DFT results

N12 predicts that Ca2AuP [#160] has a shear modulus (Hill average) of 18.85 GPa, a Young's modulus (Hill average) of 48.81 GPa, an elastic constant C11 of 70.23 GPa, an elastic constant C12 of 29.56 GPa and an elastic constant C13 of 24.92 GPa.

PET-MAD-S 1.6 (machine-learned potential) gives Cu2CdGeSe3Te [Cm] a shear modulus (Hill average) of 21.27 GPa, a Young's modulus (Hill average) of 56.68 GPa, a Poisson's ratio (Hill average) of 0.333, a longitudinal speed of sound in a polycrystal of 3.843 km/s, a transverse speed of sound in a polycrystal of 1.924 km/s and an elastic Debye temperature of 221.4 K.

MACE-MPA-0 (machine-learned potential) predicts that FeMnCo2Pt8 [P-31m] has a shear modulus (Hill average) of 72.73 GPa, a Young's modulus (Hill average) of 197.7 GPa, an elastic constant C11 of 343.7 GPa, an elastic constant C12 of 201.9 GPa, an elastic constant C13 of 157.3 GPa and an elastic constant C33 of 378.3 GPa.

SevenNet-0 (machine-learned potential) predicts that AgAlO2 [#166] (on the lattice of AgGaO2) has a shear modulus (Hill average) of 49.17 GPa, a Young's modulus (Hill average) of 127.8 GPa, an elastic constant C11 of 182.3 GPa, an elastic constant C12 of 59.55 GPa, an elastic constant C13 of 46.51 GPa and an elastic constant C33 of 302.4 GPa.

MACE-MPA-0 (machine-learned potential) predicts that HfCuSiP [#129] has a shear modulus (Hill average) of 94.90 GPa, a Young's modulus (Hill average) of 237.2 GPa, an elastic constant C11 of 286.7 GPa, an elastic constant C12 of 116.0 GPa, an elastic constant C13 of 93.52 GPa and an elastic constant C33 of 248.2 GPa.

rigid-ion Morse (force field) gives TiGeSi2O8 [#6] a shear modulus (Hill average) of 133.9 GPa, a Young's modulus (Hill average) of 346.5 GPa, a Poisson's ratio (Hill average) of 0.294, a longitudinal speed of sound in a polycrystal of 9.961 km/s, a transverse speed of sound in a polycrystal of 5.380 km/s and an elastic Debye temperature of 855.9 K.

PET-OMat-S (machine-learned potential) gives ZnAlSbSe [#160] (on the lattice of CdAlSbSe) (remark: doubtful: a control may not isolate what it is meant to, or may not be quite as described) a shear modulus (Hill average) of 22.70 GPa, a Young's modulus (Hill average) of 54.04 GPa, an elastic constant C11 of 59.40 GPa, an elastic constant C12 of 14.75 GPa, an elastic constant C13 of 10.13 GPa and an elastic constant C44 of 20.77 GPa.

PET-OMat-S (machine-learned potential) predicts that Ti2Fe [#139] has a shear modulus (Hill average) of 59.21 GPa, a Young's modulus (Hill average) of 156.5 GPa, an elastic constant C11 of 282.9 GPa, an elastic constant C12 of 69.17 GPa, an elastic constant C13 of 94.70 GPa and an elastic constant C33 of 233.2 GPa.